Formula  Space group  Functional  Cell volume per atom [Å³/atom]
rubidium zirconium tungsten oxide Rb2ZrW3O12  R-3m, no. 166  r2SCAN  16
Na2UHfN4  P2/m  r2SCAN  14
strontium magnesium bismuth hydride SrMgBiH  P4/nmm, no. 129  r2SCAN  24
CaSbF5  P21/c, no. 14  r2SCAN  15